Computed values

According to r2SCAN+rVV10, tetragonal (P42/nmc) Hf0.5Zr0.5O2:Gd with Gd at a cation-site fraction of 12.5% and compensating V_O at an O-site fraction of 3.12% (εxx = εyy = -2% referred to the polar phase's (001) plane, this phase's own lowest-energy orientation, one SQS realization, Hf14Zr14Gd4O62) (remark: not checked against measurements; the tetragonal cell is distorted, and is tetragonal only on average; nearer to cubic than to tetragonal) has a min(apc, bpc, cpc) of 4.985 Å, a median of the three pseudocubic lattice parameters of 5.162 Å and a largest pseudocubic lattice parameter of 5.195 Å.
According to LDA, ZrO2, tetragonal, S.G. P42/nmc, cation sites 6.25% Sc and 3.12% Mo (fully relaxed Zr29Sc2MoO64 supercell, one special quasi-random structure) (remark: not checked against measurements) has a min(apc, bpc, cpc) of 5.030 Å, a median of the three pseudocubic lattice parameters of 5.031 Å and a largest pseudocubic lattice parameter of 5.096 Å.
According to PBEsol, monoclinic (P21/c) Hf0.5Zr0.5O2 with Ti on 6.25% of the cation sites (clamped to the polar phase's (111) plane at 0% biaxial strain, in its own lowest orientation, one quasi-random Hf15Zr15Ti2O64 cell) (remark: not checked against measurements; the monoclinic phase is strongly distorted) has a min(apc, bpc, cpc) of 5.052 Å, a median of the three pseudocubic lattice parameters of 5.156 Å and a largest pseudocubic lattice parameter of 5.382 Å.
At the r2SCAN+rVV10 level, tetragonal (P42/nmc) HfO2:Y with Y at a cation-site fraction of 18.8% and compensating V_O at an O-site fraction of 4.69% (fully relaxed Hf26Y6O61 supercell, one special quasi-random structure) (remark: the tetragonal cell is distorted, and is tetragonal only on average; nearer to cubic than to tetragonal) shows a min(apc, bpc, cpc) of 5.106 Å, a median of the three pseudocubic lattice parameters of 5.115 Å and a largest pseudocubic lattice parameter of 5.138 Å.
At the r²SCAN level, monoclinic Hf0.5Zr0.5O2 (P21/c) (εxx = εyy = +2% referred to the polar phase's (111) plane, this phase's own lowest-energy orientation, one SQS realization, Hf16Zr16O64) (remark: not checked against measurements) shows a min(apc, bpc, cpc) of 4.966 Å, a median of the three pseudocubic lattice parameters of 5.132 Å and a largest pseudocubic lattice parameter of 5.331 Å.
At the LDA level, monoclinic (P21/c) HfO2 with Si on 6.25% of the cation sites (clamped to the polar phase's (001) plane at -2% biaxial strain, in its own lowest orientation, one quasi-random Hf30Si2O64 cell) (remark: not checked against measurements) shows a min(apc, bpc, cpc) of 4.849 Å, a median of the three pseudocubic lattice parameters of 5.103 Å and a largest pseudocubic lattice parameter of 5.268 Å.
At the r2SCAN+rVV10 level, monoclinic (P21/c) Hf0.5Zr0.5O2 with Co on 6.25% of the cation sites and compensating vacancies on 3.12% of the O sites (stress-free, one quasi-random Hf15Zr15Co2O62 cell) (remark: not checked against measurements) shows a min(apc, bpc, cpc) of 5.121 Å, a median of the three pseudocubic lattice parameters of 5.180 Å and a largest pseudocubic lattice parameter of 5.285 Å.
According to PBEsol, antipolar orthorhombic (Pbca) ZrO2 with Y on 12.5% of the cation sites and F on 6.25% of the anion sites (stress-free, one quasi-random Zr28Y4O60F4 cell) (remark: not checked against measurements) has a min(apc, bpc, cpc) of 5.073 Å, a median of the three pseudocubic lattice parameters of 5.125 Å and a largest pseudocubic lattice parameter of 5.271 Å.
According to PBEsol, antipolar orthorhombic (Pbca) Hf0.5Zr0.5O2 with Nb on 12.5% of the cation sites and compensating vacancies on 3.12% of the cation sites (stress-free, one quasi-random Zr14Hf13Nb4O64 cell) (remark: not checked against measurements) has a min(apc, bpc, cpc) of 4.980 Å, a median of the three pseudocubic lattice parameters of 5.048 Å and a largest pseudocubic lattice parameter of 5.225 Å.
At the LDA level, vacancy-compensated N-doped ZrO2 (monoclinic, P21/c) with 3.12% N on anion sites and 1.56% vacancies on O sites (Zr32O61N2 periodic cell, no epitaxial constraint, relaxed lattice) (remark: not checked against measurements) shows a min(apc, bpc, cpc) of 5.099 Å, a median of the three pseudocubic lattice parameters of 5.175 Å and a largest pseudocubic lattice parameter of 5.252 Å.
At the LDA level, In/Nb co-doped orthorhombic Pbcn HfO2 with 6.25% In and 6.25% Nb on the cation sites (fully relaxed Hf28In2Nb2O64 supercell, one special quasi-random structure) (remark: not checked against measurements) shows a min(apc, bpc, cpc) of 4.874 Å, a median of the three pseudocubic lattice parameters of 5.145 Å and a largest pseudocubic lattice parameter of 5.653 Å.
According to r²SCAN, monoclinic HfO2, space group P21/c, with Ba on 6.25% and Mo on 6.25% of cation sites (fully relaxed Hf28Ba2Mo2O64 supercell, one special quasi-random structure) (remark: not checked against measurements) has a min(apc, bpc, cpc) of 5.158 Å, a median of the three pseudocubic lattice parameters of 5.190 Å and a largest pseudocubic lattice parameter of 5.433 Å.
According to LDA, antipolar orthorhombic (Pbca) Hf0.5Zr0.5O2 with S on 3.12% of the anion sites (fully relaxed Hf16Zr16O62S2 supercell, one special quasi-random structure) (remark: not checked against measurements) has a min(apc, bpc, cpc) of 4.993 Å, a median of the three pseudocubic lattice parameters of 5.038 Å and a largest pseudocubic lattice parameter of 5.235 Å.
At the LDA level, monoclinic P21/c HfO2 with 6.25% Al substitution on the cation sublattice and, on the O sublattice, 1.56% charge-compensating plus 3.12% uncompensated vacancies (fully relaxed Hf30Al2O61 supercell, one special quasi-random structure) (remark: not checked against measurements) shows a min(apc, bpc, cpc) of 5.043 Å, a median of the three pseudocubic lattice parameters of 5.100 Å and a largest pseudocubic lattice parameter of 5.196 Å.
At the PBEsol level, Sn-doped monoclinic HfO2 (P21/c) with 37.5% of cation sites substituted (fully relaxed Hf20Sn12O64 supercell, one special quasi-random structure) (remark: not checked against measurements; the monoclinic phase is strongly distorted) shows a min(apc, bpc, cpc) of 5.046 Å, a median of the three pseudocubic lattice parameters of 5.133 Å and a largest pseudocubic lattice parameter of 5.436 Å.
According to r²SCAN, HfO2 + 12.5 at.% Y (cation basis), orthorhombic Pbca, antipolar, with 3.12% of O sites empty to balance the dopant charge (fully relaxed Hf28Y4O62 supercell, one special quasi-random structure) has a min(apc, bpc, cpc) of 5.056 Å, a median of the three pseudocubic lattice parameters of 5.123 Å and a largest pseudocubic lattice parameter of 5.254 Å.